Simulation summary

Formula; Symmetry; Case; Functional; Remark; Result; expt.
trigonal Si33C31; P3m1, #156; -; DFT-r2SCAN; -; "density 3.20 g/cm³; energy above competing phases 44 meV/atom; cohesive energy 6.34 eV/atom; states at Fermi level 0.03 per eV per atom"; -
rhombohedral Na2TiTeO6; R3, #146; neutral V_O center, under oxygen-rich conditions; DFT-r2SCAN; -; defect formation energy 2.81 eV; -
CoSc2O4; P4122; -; r2SCAN+U; -; volume 11.9 Å³/atom; -
KTiO(OH)3; R-3; (10-11) surface; DFT-r2SCAN; -; ionization energy 5.93 eV; -
Ti3TaC4; Pm-3m; -; DFT-r2SCAN; -; "density 7.44 g/cm³; energy above competing phases 0 meV/atom; cohesive energy 7.51 eV/atom; states at Fermi level 0.21 per eV per atom"; -
TlBa6In2Ta3O18; I4/m; -; DFT-r2SCAN; -; "density 7.96 g/cm³; cohesive energy 5.99 eV/atom"; -
tetragonal Ag2ScInS4; I-4, #82; -; r2SCAN+rVV10; -; energy of formation -0.91 eV/atom; -
monoclinic NiIr3O6; P2/m, #10; -; DFT-r2SCAN; -; volume 11.0 Å³/atom; -
In23MoSe30S6; Cm; -; r2SCAN+rVV10; -; energy of formation -0.62 eV/atom; -
LiMgTeBr; Pca21; -; DFT-HSE06; -; computed band gap 3.74 eV; -
orthorhombic In2AlO4F; Pnma, #62; -; r2SCAN+rVV10; -; "shear modulus 80 GPa; Young's modulus 208 GPa"; -
monoclinic Ag3V4S8; Cm, #8; -; DFT-r2SCAN; -; bulk modulus 72 GPa; -
hexagonal Mg2Ni3Pt; P63/mmc, #194; -; DFT-r2SCAN; -; bulk modulus 147 GPa; -
orthorhombic caesium nitrate; Pnma, #62; -; r2SCAN+rVV10; -; bulk modulus 25 GPa; CsNO3 (P31): bulk modulus 19.2 GPa
orthorhombic W16Mo15Os; Immm, #71; dilute limit of Os doping; DFT-r2SCAN; with the Os on W; "heat of solution of the dopant 0.57 eV; heat of solution of the dopant at saturation 0.64 eV; change of volume by one atom of the dopant -1.7 Å³; binding energy of the dopant with a vacancy 0.47 eV"; -
trigonal Cs2Au; P-3m1, #164; -; r2SCAN+rVV10; -; "density 3.95 g/cm³; energy above competing phases 54 meV/atom; cohesive energy 1.96 eV/atom; states at Fermi level 0.76 per eV per atom"; -